Calculated properties

Crystal  Case  Theory  Remark  Result
2H-MoTe₂ (P63/mmc) substitutionally doped with phosphorus to 5.4×10²⁰ cm⁻³ (2.08% of the tellurium sites)  bulk layered crystal, periodic array of neutral dopants, at the undoped r2SCAN+rVV10 lattice, site symmetry 3m  r2SCAN+rVV10  not checked against measurements  mean nearest-neighbor distance of P 2.396 Å; displacement of P from the lattice site 0.43 Å; magnetic moment per dopant 0.94 μB; mean nearest-neighbor distance of the replaced atom in the undoped host 2.722 Å
SiGe (F-43m) at a substitutional P doping level of 8.7×10²⁰ cm⁻³ (Ge-site dopant fraction x = 3.7%)  atomically ordered alloy, regular array of charge-neutral dopants, local symmetry -43m, undoped lattice constants from r2SCAN  r2SCAN meta-GGA  not checked against measurements  mean nearest-neighbor distance of P 2.365 Å; displacement of P from the lattice site 0.00 Å; mean nearest-neighbor distance of the replaced atom in the undoped host 2.402 Å